Computed values

## perovskite SrTiO3 with 3 Ba for Sr in 4 formula units, lowest arrangement found, (001) film at +2% biaxial strain, space group Pmm2, pseudocubic axes a ≤ b
PBEsol on r²SCAN+rVV10 geometries results
remark: this method missed its lab check; for one orientation of the dopants
optical permittivity along a: 5.56
optical permittivity along b: 5.56
optical permittivity along c: 6.13

## rutile TiO2 with 1 Ca for Ti and 2 interstitial H in 16 formula units, lowest arrangement found, stress-free, space group P1, the ideal rutile cell's axes a ≤ b
LDA results
remark: the same calculation in PBEsol on the r2SCAN+rVV10 structure missed its lab check; the rutile cell can't hold a distortion that may lower it
optical permittivity along a: 6.77
optical permittivity along b: 6.83
optical permittivity along c: 7.80

## Ba-substituted perovskite SrHfO₃ (6 Ba on Sr sites per 8 formula units), one special quasirandom structure relaxed to zero stress, space group P2/m, pseudocubic a ≤ b ≤ c
PBEsol on r²SCAN+rVV10 geometries results
remark: this method missed its lab check; its symmetry isn't settled
optical permittivity along a: 4.65
optical permittivity along b: 4.65
optical permittivity along c: 4.69

## BaTiO₃ in its perovskite form, (001)-oriented film under +1% biaxial strain, Amm2 phase, pseudocubic axes with a ≤ b
LDA results
remark: the same calculation in PBEsol on the r2SCAN+rVV10 structure missed its lab check
optical permittivity along a: 5.98
optical permittivity along b: 5.98
optical permittivity along c: 6.45

## rutile TiO₂ supercell (8 formula units) containing 1 oxygen vacancy and 2 Al substituting for Ti, (110) layer lattice-matched by strain to RuO₂, lowest in energy of the arrangements tried, Cm space group, parent rutile cell axes with a ≤ b
PBEsol on r²SCAN+rVV10 geometries results
remark: this method missed its lab check
optical permittivity along a: 5.69
optical permittivity along b: 5.69
optical permittivity along c: 6.34

## TiO₂/GeO₂ superlattice (rutile phase, (100) stacking), 1 and 1 cation planes in turn, stress-free, space group Cmmm, the ideal rutile cell's axes
PBEsol on r²SCAN+rVV10 geometries results
remark: this method missed its lab check
optical permittivity along a: 5.53
optical permittivity along b: 5.53
optical permittivity along c: 6.76

## rutile TiO₂ supercell (8 formula units) containing 1 oxygen vacancy and 2 Y substituting for Ti, (001) film held at 0% biaxial epitaxial strain, most favorable configuration found, Imm2 (No. 44), ideal rutile coordinate system with a ≤ b
PBEsol on r²SCAN+rVV10 geometries results
remark: this method missed its lab check
optical permittivity along a: 5.34
optical permittivity along b: 5.34
optical permittivity along c: 5.90

## anatase TiO2 with 1 Sc for Ti and 1 V for Ti in 8 formula units, lowest arrangement found, stress-free, space group P-42m, the ideal anatase cell's axes a ≤ b
LDA results
remark: the same calculation in PBEsol on the r2SCAN+rVV10 structure missed its lab check
optical permittivity along a: 6.93
optical permittivity along b: 6.93
optical permittivity along c: 6.43